Simulation summary

Task: estimate the r2SCAN meta-GGA result for Ag2CuPS4 (Pmn2_1).
Answer: bulk modulus K 65 GPa

Task: estimate the r2SCAN+rVV10 result for La2EuO3 (P-3m1).
Answer: volume per atom 16.5 Å^3/atom

Q: What does r2SCAN+rVV10 give for HoAgTeS (P3m1)?
A: The E_f is -1.29 eV per atom.

Task: estimate the HSE06 hybrid DFT result for LuMoO4 (P-1).
Answer: calculated lowest direct bandgap 2.05 eV